Task: estimate the transition-state theory on rev-vdW-DF2//r2SCAN+rVV10 (no better than guessing on published processes) result for the initial uptake of HfCl4 after the inhibitor trimethoxy(phenyl)silane (100 Pa; a layer with a one-molecule gap in each cell wherever it stays) on bare Cu(111) versus amorphous HfO2 with 6.7 OH per nm² (precursor at 10 Pa) (remark: this method missed its lab check on sticking probabilities; first steps on ideal surfaces, not a film's selectivity; one patch of a glass that a learned potential made; the limits are for a further step that takes 1 s or no time; this approach missed its lab check on selectivity; uptake on HfO2 is rough).
Answer: lower bound on log10 of the ratio of uptake rates, Cu(111) to HfO₂, at 150 °C -8.8, lower bound on log10 of the ratio of uptake rates, Cu(111) to HfO₂, at 250 °C -10.2, lower bound on log10 of the ratio of uptake rates, Cu(111) to HfO₂, at 350 °C -11.1, upper limit of the log10 uptake-rate ratio Cu(111)/HfO₂ at 150 °C 0.0, upper limit of the log10 uptake-rate ratio Cu(111)/HfO₂ at 250 °C 0.0 and upper limit of the log10 uptake-rate ratio Cu(111)/HfO₂ at 350 °C 1.0